Computed values

According to revPBE, ordered Ba0.5Sr0.5Zr0.5Ti0.5O3 (Pmmm) (remark: doubtful: the cell and its end members may not have kept one structure) has an enthalpy of mixing ΔH_mix from the P4/mmm end members Ba2ZrTiO6 and Sr2ZrTiO6 of 2.501 meV atom⁻¹.